Computed values

| Formula | Symmetry | Theory | Result |
|---|---|---|---|
| rhombohedral LiNi4ZnGe2 | R-3m, no. 166 | r²SCAN | volume 11.5 Å³/atom |
| tetragonal Pd5InAs | P4/mmm, no. 123 | r²SCAN | shear modulus 59 GPa; Young's modulus 158 GPa |
| monoclinic LaCuZnAs2 | Cm, no. 8 | r²SCAN+rVV10 | formation energy -0.84 eV/atom |
| Bi2NbBr2 | I4/mmm | PBE | volume 39.6 Å³/atom |
| tetragonal CsICl | I4/mmm, no. 139 | HSE06 | calculated least direct gap 3.15 eV |
| monoclinic Pb2SnIF5 | Cm, no. 8 | optB86b-vdW | net magnetic moment 0.00 μB/atom |
| cubic RbNaTa2O6 | Fm-3m, no. 225 | r²SCAN | bulk modulus 209 GPa |
| rhombohedral sodium hydrogen difluoride | R-3m, no. 166 | HSE06 | calculated band gap 9.31 eV |